First-principles data

- Al2Ba2La8O3Sb2 (space group P4/mmm): r2SCAN+rVV10 formation energy -1.6 eV/atom
- Al2V2O7 (space group C2/c): hybrid DFT (HSE06) formation energy -2.8 eV/atom